1. MoWSiGe$_3$ in No. 8, neutral vacancy on the Ge sublattice (next to 3 Ge, 3 Mo, 2 Si and 2 W), 36-atom cell, from the pure elements: HSE06 (remark: doubtful: it includes the strain energy of another functional's geometry) formation energy E$_f$ 2.3 eV
2. PtIr$_5$Mo$_2$ in No. 38, Ti substitutional on Mo (site 2 of 2), 1 in 8: r²SCAN+SOC (remark: doubtful: it includes the strain energy of another functional's geometry) substitutional energy -2.2 eV